Q: What does r²SCAN+SOC give for Pd2AuTe6 (P-31c) (remark: doubtful: it includes the strain energy of another functional's geometry)?
A: The energy relative to the P-31m order with 67% unlike pairs is 3.022 meV/atom.